Computed values

| compound | space group | case | theory | remark | top zone-centre optical mode [cm⁻¹] |
|---|---|---|---|---|---|
| CuPtNb2 | I4/mmm, No. 139 | - | DFT (PBEsol) | without LO-TO splitting | 254 |
| PdIrGe | P-62m, No. 189 | - | DFT (PBEsol) | without LO-TO splitting | 271 |
| HfSiC2 | Pmc21, No. 26 | - | DFT (PBEsol) | without LO-TO splitting | 853 |
| Cd2RbBO3BrCl | R3, No. 146 | - | Hartree-Fock | without LO-TO splitting | 1318 |
| 4H-metallic silver | P63/mmc, No. 194 | (0001) plane strained biaxially by -1% | HSE06 hybrid DFT | without LO-TO splitting | 150 |
| CrW2Si2C5 | P3m1, No. 156 | in the unit cell of W2HfSi2C5 | DFT (PBEsol) | without LO-TO splitting | 703 |
| PdGe2TeS4Se | P1 | - | rVV10 | without LO-TO splitting | 303 |
| zinc silicon diarsenide | R3m, No. 160 | (11-20) plane strained biaxially by -2% | r2SCAN meta-GGA | without LO-TO splitting | 450 |
| Zn6SeTe5 | P3m1, No. 156 | - | Stillinger-Weber (force field) | without LO-TO splitting | 304 |
| SnGe | Imm2 | - | PET-MAD-S 1.6+D3(BJ) (machine-learned potential) | without LO-TO splitting | 250 |
| Cd4SSe3 | Pm, No. 6 | (001) plane strained biaxially by +0.8% | r2SCAN meta-GGA | without LO-TO splitting | 258 |
| SnGe2Sb2Te6 | R3m | at 4 GPa | r2SCAN+rVV10 | without LO-TO splitting | 194 |
| AgScBa2O4 | P4/mmm, No. 123 | - | vdW-DF3-opt1 | without LO-TO splitting | 613 |
| CoKO2 | P4/nmm, No. 129 | (001) plane strained biaxially by -1% | DFT (PBEsol) | not the ground state; without LO-TO splitting | 736 |
| Sn2CGe | P63mc, No. 186 | (10-10) plane strained biaxially by -3.6% | PET-OMat-S (machine-learned potential) | without LO-TO splitting | 532 |
| AlIn3As2Sb2 | P3m1, No. 156 | under uniaxial strain of -1% in the [0001] direction | DFT (PBEsol) | without LO-TO splitting | 331 |
| Ni3Sn | I4/mmm | -3% biaxial strain in the (110) plane | DFT (PBEsol) | without LO-TO splitting | 274 |
| Au3Na2KP2 | R-3m, No. 166 | - | DFT (PBEsol) | without LO-TO splitting | 357 |
| NbTiZrN3 | P3m1, No. 156 | - | MACE-MPA-0 (machine-learned potential) | without LO-TO splitting | 498 |
| RhPtIrAl3 | P4mm | - | DFT (PBEsol) | without LO-TO splitting | 396 |
| cubic spinel cadmium indium oxide | - | under uniaxial strain of -1% in the [001] direction | r2SCAN meta-GGA | without LO-TO splitting | 603 |
| BaGaAlSe4 | P4/nbm | +1.5% biaxial strain in the (001) plane | DFT (PBEsol) | without LO-TO splitting | 391 |
| MoTa4Ti | C2/m, No. 12 | under uniaxial strain of -0.75% in the [100] direction | DFT (PBEsol) | without LO-TO splitting | 239 |
| ZnNaRb2F6 | Fm-3m, No. 225 | - | HSE06 hybrid DFT | without LO-TO splitting | 458 |
| AlInCu2Se3S | P1, No. 1 | - | HSE06 hybrid DFT | without LO-TO splitting | 407 |
| Nb3TiRh2 | P4mm | - | PET-OMat-S (machine-learned potential) | without LO-TO splitting | 282 |
| Ti8Mo2CuNi | I4/mmm | - | EAM (force field) | without LO-TO splitting | 291 |
| In5N2As2Sb | R3m, No. 160 | - | DFT (PBEsol) | without LO-TO splitting | 503 |
| LuZnNO | Pmma, No. 51 | - | SevenNet-l3i5 (machine-learned potential) | without LO-TO splitting | 510 |
| ReVS3Te | P3m1 | - | r2SCAN+D3(BJ) | without LO-TO splitting | 404 |
| RbLiSnCl6 | P312 | +1.6% biaxial strain in the (0001) plane | r2SCAN meta-GGA | without LO-TO splitting | 314 |
| Ti3Ir2PdGaAl2 | Amm2 | - | SevenNet-l3i5 (machine-learned potential) | without LO-TO splitting | 328 |